Computed values

Q: What does PBEsol give for ScInSe2 (R-3m)?
A: The shear modulus (Hill average) is 28.17 GPa, the Young's modulus (Hill average) is 70.40 GPa, the elastic constant C11 is 84.40 GPa, the elastic constant C12 is 23.06 GPa, the elastic constant C13 is 29.61 GPa and the elastic constant C33 is 88.61 GPa.

Q: What does PBEsol give for ZnWN2 (P6_3/mmc)?
A: The shear modulus (Hill average) is 117.8 GPa, the Young's modulus (Hill average) is 311.1 GPa, the elastic constant C11 is 574.7 GPa, the elastic constant C12 is 208.6 GPa and the elastic constant C13 is 140.9 GPa.

Q: What does PET-OMat-S (machine-learned potential) give for MgZr3Cu2NiAl2 (Amm2)?
A: The shear modulus (Hill average) is 41.61 GPa, the Young's modulus (Hill average) is 110.8 GPa, the Poisson's ratio (Hill average) is 0.331, the longitudinal speed of sound in a polycrystal is 5.299 km/s, the transverse speed of sound in a polycrystal is 2.666 km/s and the elastic Debye temperature is 346.5 K.

Task: estimate the SevenNet-l3i5+D3(BJ) (machine-learned potential) result for SbPO2F6 (P-1).
Answer: shear modulus (Hill average) 5.06 GPa, Young's modulus (Hill average) 13.26 GPa and Poisson's ratio (Hill average) 0.311